DFT results

A neutral Bi-site vacancy (V_Bi) (8-fold site) in Ba4Bi2O (space group P21/m, #11) (28-atom cell, from the pure elements) was studied in r2SCAN meta-GGA, where its defect formation energy equals 3.37 eV. A neutral Co-site vacancy (V_Co) (site 1 of 2) in MgCo (space group Fd-3m, #227) (24-atom cell, Co-rich) was studied in rev-vdW-DF2 (remark: doubtful: it includes the strain energy of another functional's geometry), where its defect formation energy equals 1.75 eV. Within r2SCAN meta-GGA, a neutral C vacancy in YNi2B2C (space group I4/mmm) (30-atom cell, from the pure elements) is found to have a defect formation energy of 0.85 eV. A neutral Zn-on-Cd antisite (Zn_Cd) (site 2 of 4) in Cd4HgZnTe6 (space group Cm, #8) (36-atom cell, from the pure elements) was studied in HSE06 hybrid DFT, where its defect formation energy equals 0.05 eV. A neutral N interstitial defect (N_i) in Nb3MoCo8 (space group P3m1, #156) (36-atom cell, from the pure elements) was studied in r2SCAN meta-GGA, where its defect formation energy equals -0.08 eV. Within MS0, a neutral Fe-site vacancy (V_Fe) in K2FeGeTe4 (space group I-42m, #121) (32-atom cell, from the pure elements) (remark: doubtful: it includes the strain energy of another functional's geometry) is found to have a defect formation energy of 0.90 eV. A neutral Mg-on-In antisite (Mg_In) (3-fold site) in Mg2La3In4 (space group C2/m, #12) (36-atom cell, from the pure elements) was studied in HSE06 hybrid DFT (remark: doubtful: it includes the strain energy of another functional's geometry), where its defect formation energy equals 1.04 eV. Within SOGGA, a neutral Pd-site vacancy (V_Pd) (next to 3 As, 8 Pd and 2 Pt) in PtPd8As2 (space group P-1, #2) (33-atom cell, from the pure elements) (remark: doubtful: it includes the strain energy of another functional's geometry) is found to have a defect formation energy of 1.31 eV. Within HSE06 hybrid DFT, a neutral Pd-on-Bi antisite (Pd_Bi) in Bi2Pd (space group Fm-3m, #225) (24-atom cell, Pd-rich) (remark: doubtful: it includes the strain energy of another functional's geometry) is found to have a defect formation energy of 0.22 eV. A neutral Sn-on-Pt antisite (Sn_Pt) in PtPdSn4 (space group P4/mmm, #123) (24-atom cell, from the pure elements) was studied in rev-vdW-DF2 (remark: doubtful: it includes the strain energy of another functional's geometry), where its defect formation energy equals 2.83 eV. A neutral Ir-site vacancy (V_Ir) in LaIrAs2 (space group R-3m, #166) (32-atom cell, from the pure elements) was studied in r2SCAN meta-GGA, where its defect formation energy equals 3.09 eV. A neutral Ba interstitial (Ba_i) in BaAgAuS2 (space group C2/m, #12) (30-atom cell, from the pure elements) was studied in r2SCAN+rVV10 (remark: doubtful: it includes the strain energy of another functional's geometry), where its defect formation energy equals 0.08 eV. Within DFT (PBEsol), a neutral Ga-site vacancy (V_Ga) in CrCo2GaC (space group P4/mmm, #123) (30-atom cell, from the pure elements) is found to have a defect formation energy of 2.51 eV. Within HSE06 hybrid DFT, a neutral Sc-site vacancy (V_Sc) (site 3 of 4) in Sc4HfTiO10 (space group Cm, #8) (48-atom cell, from the pure elements) (remark: doubtful: it includes the strain energy of another functional's geometry) is found to have a defect formation energy of 15.60 eV. A neutral Ag interstitial in Au3Ag (space group Cmmm) (32-atom cell, Au-rich) was studied in HSE06 hybrid DFT (remark: doubtful: it includes the strain energy of another functional's geometry), where its defect formation energy equals 3.98 eV. A neutral In-site vacancy (V_In) (site 2 of 2) in CaIn6Ga (space group P4/mmm, #123) (32-atom cell, from the pure elements) was studied in DFT-LDA (remark: doubtful: it includes the strain energy of another functional's geometry), where its defect formation energy equals 0.91 eV. Within DFT-LDA, a neutral S vacancy (site 2 of 4) in Zn6S4SeTe (space group Cm) (36-atom cell, from the pure elements) (remark: doubtful: it includes the strain energy of another functional's geometry) is found to have a defect formation energy of 4.40 eV. A neutral Pd-site vacancy (V_Pd) in Sc2PtPd (space group P4/mmm, #123) (32-atom cell, from the pure elements) was studied in optB88-vdW (remark: doubtful: it includes the strain energy of another functional's geometry), where its defect formation energy equals 1.95 eV. A neutral Zr vacancy in Zr3InB (space group Pm-3m) (35-atom cell, from the pure elements) was studied in PET-OMat-S (machine-learned potential), where its defect formation energy equals 3.37 eV. Within r2SCAN+rVV10, a neutral Mn-site vacancy (V_Mn) (site 1 of 3) in Mn5FeCo6 (space group Cmmm, #65) (36-atom cell, from the pure elements) (remark: doubtful: it includes the strain energy of another functional's geometry) is found to have a defect formation energy of 3.13 eV. A neutral Al interstitial (Al_i) in Zr6AlTe2 (space group P31m, #157) (27-atom cell, from the pure elements) was studied in PET-OMAD-S (machine-learned potential) (remark: doubtful), where its defect formation energy equals 2.89 eV. A neutral Se-site vacancy (V_Se) (site 1 of 3) in Mo2Se3Te (space group R3m, #160) (24-atom cell, from the pure elements) was studied in HSE06 hybrid DFT (remark: doubtful: it includes the strain energy of another functional's geometry), where its defect formation energy equals 3.23 eV. Within HSE06 hybrid DFT, a neutral Hf vacancy in Hf2TaNb3C6 (space group P-3m1) (36-atom cell, from the pure elements) (remark: doubtful: it includes the strain energy of another functional's geometry) is found to have a defect formation energy of 6.95 eV. A neutral Zn vacancy (next to 6 Al, 4 Ti and 2 Zn) in Ti2Zn3Al3 (space group Pmmm) (32-atom cell, from the pure elements) was studied in optB88-vdW (remark: doubtful: it includes the strain energy of another functional's geometry), where its defect formation energy equals 1.78 eV.